Computed values

Q: What does rev-vdW-DF2 give for GeSiC2 (P-6m2)?
A: The lowest zone-center optical phonon frequency (negative if imaginary) is 46.45 cm-1, the lattice thermal conductivity (κxx + κyy + κzz)/3 at 300 K is 49.97 W m-1 K-1, the phonon thermal conductivity perpendicular to the c-axis at 300 K is 73.87 W m-1 K-1, the c-axis lattice thermal conductivity at 300 K is 2.158 W m-1 K-1 and the isotropic average of the lattice thermal conductivity tensor at 300 K in the absence of isotopic disorder is 52.55 W m-1 K-1.

Task: estimate the PBEsol result for Mg2HfO4 (magnesium hafnium oxide) (C2/m) (-0.75% biaxial strain in the (100) plane).
Answer: lowest zone-center optical phonon frequency (negative if imaginary) 141.7 cm-1, average high-frequency dielectric constant 3.448 and direction-averaged n(0) 1.857

Q: What does r2SCAN give for K2CaCl4 (C2/m)?
A: The lowest zone-center optical phonon frequency (negative if imaginary) is 69.99 cm-1, the average high-frequency dielectric constant is 2.470 and the direction-averaged n(0) is 1.572.

Q: What does SevenNet-0 (machine-learned potential) give for intermetallic Ta2CuPdAl2 (C2/m)?
A: The lowest zone-center optical phonon frequency (negative if imaginary) is 76.95 cm-1.

Task: estimate the rVV10 result for WSn3S6Te2 (P3m1) (on the lattice of WMo3S6Te2).
Answer: lowest zone-center optical phonon frequency (negative if imaginary) 16.13 cm-1

Task: estimate the r2SCAN result for Rb2NaKH4 (Cmmm).
Answer: lowest zone-center optical phonon frequency (negative if imaginary) -86.40 cm-1

Task: estimate the HSE12 result for intermetallic ScZrGa (I4mm) (on the lattice of ScZrAl).
Answer: lowest zone-center optical phonon frequency (negative if imaginary) 148.4 cm-1

Task: estimate the MACE-MPA-0 (machine-learned potential) result for MgNiO2 (magnesium nickel oxide) (I4_1/amd) (+2% biaxial strain in the (001) plane) (remark: not the ground state).
Answer: lowest zone-center optical phonon frequency (negative if imaginary) 171.4 cm-1

Q: What does PET-OMat-S (machine-learned potential) give for Ga4SnSb2Te (I-42m) (at 4 GPa)?
A: The lowest zone-center optical phonon frequency (negative if imaginary) is 35.69 cm-1.

Task: estimate the PET-MAD-S 1.6 (machine-learned potential) result for MgV4InN2 (magnesium vanadium indium nitride) (P-6m2).
Answer: lowest zone-center optical phonon frequency (negative if imaginary) 70.32 cm-1

Q: What does r2SCAN give for intermetallic Ba2Au3Pb (Pmm2) (on the lattice of Ba2Au3Ge)?
A: The lowest zone-center optical phonon frequency (negative if imaginary) is 25.82 cm-1.

Task: estimate the r2SCAN result for Ga4N3P (Pm).
Answer: lowest zone-center optical phonon frequency (negative if imaginary) 100.3 cm-1